Computed values

Calculations on Hg$_{3}$AsSe$_{4}$I [P6$_{3}$mc] with r2SCAN+rVV10 (remark: without LO-TO splitting) yield a top optical phonon of 274 cm-1.
With r2SCAN+U and HSE06, we obtain for MoInMg$_{2}$O$_{6}$ [P1] a largest longitudinal e of 1.54 C/m², a largest longitudinal d of 10.2 pC/N, a largest shear d of 13.7 pC/N, a size of hydrostatic d of 2.8 pC/N, a largest longitudinal g of 56.7 mV m/N and a largest thickness coupling k2 of 5.6 %.